Calculated properties

When Ca2La4CoNi3 (space group Cm) (+2% biaxial strain in the (001) plane) is calculated with r2SCAN meta-GGA (remark: without LO-TO splitting), the highest optical phonon frequency at Γ is 161 1/cm.